Computed values

Calculations on tetragonal Zr2AuAg [I4/mmm, #139] with PET-OMat-S (machine-learned potential) yield a lowest optical phonon frequency at Γ (imaginary shown as negative) of 89.09 cm⁻¹.
With PBEsol, we obtain for VW3 [P4/mmm] a lowest optical phonon frequency at Γ (imaginary shown as negative) of 154.3 cm⁻¹, an ab-plane electron-phonon resistivity at 300 K of 4.158 μΩ cm, a ρc (phonon-limited, 300 K) of 4.138 μΩ cm, an EPC constant λ of 0.173 and an average distance an electron travels between collisions at 300 K of 24.91 nm.
With HSE06, we obtain for tetragonal MoRh [P4/mmm, #123] a lowest optical phonon frequency at Γ (imaginary shown as negative) of 147.1 cm⁻¹.
Calculations on orthorhombic SiH3Cl (monochlorosilane) [Cmc21, #36] (pressure: 4 GPa) with PBEsol+D3 yield a lowest optical phonon frequency at Γ (imaginary shown as negative) of 85.60 cm⁻¹.
Calculations on SrCuSF [P4/nmm] with PBEsol yield a lowest optical phonon frequency at Γ (imaginary shown as negative) of 75.29 cm⁻¹, an average ε∞ of 5.546, a long-wavelength index of refraction (isotropic average) of 2.355 and a birefringence (ne − no) of -0.406.
With PBEsol, we obtain for ScMo5 [C2/m] (at 6 GPa) a lowest optical phonon frequency at Γ (imaginary shown as negative) of 155.1 cm⁻¹.
With PBEsol, we obtain for rhombohedral ordered ZnAl0.5Ga1.5O4 [R-3m, #166] a lowest optical phonon frequency at Γ (imaginary shown as negative) of 127.6 cm⁻¹, an average ε∞ of 4.046, a long-wavelength index of refraction (isotropic average) of 2.011 and a birefringence (ne − no) of -0.021.
With PET-MAD-S 1.6+D3(BJ) (machine-learned potential), we obtain for tetragonal Zn2PAt [I-42d, #122] a lowest optical phonon frequency at Γ (imaginary shown as negative) of 45.20 cm⁻¹.
With PET-OMat-S (machine-learned potential), we obtain for Sn3Si2 [R-3m] a lowest optical phonon frequency at Γ (imaginary shown as negative) of 32.02 cm⁻¹.
Calculations on NaGeAs [P63mc] with PET-OMat-S (machine-learned potential) yield a lowest optical phonon frequency at Γ (imaginary shown as negative) of 36.18 cm⁻¹, an orientation-averaged phonon thermal conductivity at 300 K of 2.654 W/(m K), a lattice contribution to the thermal conductivity normal to the c axis at 300 K of 3.415 W/(m K), a κL,c(300 K) of 1.133 W/(m K) and a directionally averaged lattice thermal conductivity at 300 K without isotope scattering of 2.691 W/(m K).
Calculations on monoclinic Bi2GaO4F [C2/m, #12] with r2SCAN+D3(BJ) yield a lowest optical phonon frequency at Γ (imaginary shown as negative) of 43.71 cm⁻¹, an average ε∞ of 5.476 and a long-wavelength index of refraction (isotropic average) of 2.340.
In experiments on unstrained KNbO3 (Amm2), the electronic permittivity is 4.5 (single crystal, at 1060 nm, square of refractive index at 1.06 um) and the refractive index is 2.3. With r2SCAN, we obtain for rhombohedral perovskite potassium niobate (uniaxial ε_[1-100] = +1.5%, ε⊥ = 0) a lowest optical phonon frequency at Γ (imaginary shown as negative) of 172.5 cm⁻¹, an average ε∞ of 4.780 and a long-wavelength index of refraction (isotropic average) of 2.186.
With PBEsol, we obtain for rhombohedral HfTiOS [R3m, #160] a lowest optical phonon frequency at Γ (imaginary shown as negative) of 169.3 cm⁻¹.
Calculations on trigonal Co7Al2 [P-3m1, #164] with EAM (force field) yield a lowest optical phonon frequency at Γ (imaginary shown as negative) of 105.0 cm⁻¹.
With PBEsol, we obtain for RuRh3Ga4 [P4/mmm] a lowest optical phonon frequency at Γ (imaginary shown as negative) of 64.53 cm⁻¹, an ab-plane electron-phonon resistivity at 300 K of 11.06 μΩ cm, a ρc (phonon-limited, 300 K) of 11.07 μΩ cm, an EPC constant λ of 0.243 and an average distance an electron travels between collisions at 300 K of 19.35 nm.
Calculations on tetragonal NiAu8 [I4/mmm, #139] with PET-OMat-S (machine-learned potential) yield a lowest optical phonon frequency at Γ (imaginary shown as negative) of 50.58 cm⁻¹.
Calculations on Sc4SiSe3 [I4/mmm] (+2% uniaxial strain along [100]) with PBEsol yield a lowest optical phonon frequency at Γ (imaginary shown as negative) of 91.82 cm⁻¹.
With r2SCAN, we obtain for rhombohedral BeHgMg2S4 [R3m, #160] a lowest optical phonon frequency at Γ (imaginary shown as negative) of 27.90 cm⁻¹, an average ε∞ of 4.898 and a long-wavelength index of refraction (isotropic average) of 2.213.
Calculations on tetragonal Nb5WSn2 [P-4m2, #115] with PET-OMAD-S (machine-learned potential) yield a lowest optical phonon frequency at Γ (imaginary shown as negative) of 83.95 cm⁻¹.
With r2SCAN, we obtain for KMg4Sb3 [P4/mmm] a lowest optical phonon frequency at Γ (imaginary shown as negative) of 42.12 cm⁻¹.
With PET-MAD-S 1.6 (machine-learned potential), we obtain for tetragonal Mg5PdIn [P4/mmm, #123] a lowest optical phonon frequency at Γ (imaginary shown as negative) of 94.51 cm⁻¹.
With HSE06, we obtain for Cd3ZnS3Te [R3m] a lowest optical phonon frequency at Γ (imaginary shown as negative) of 50.79 cm⁻¹.
Calculations on trigonal CSi3 [P-3m1, #164] with r2SCAN yield a lowest optical phonon frequency at Γ (imaginary shown as negative) of 100.9 cm⁻¹.
Calculations on RuPtZnAl [F-43m] with HSE06 yield a lowest optical phonon frequency at Γ (imaginary shown as negative) of 179.7 cm⁻¹.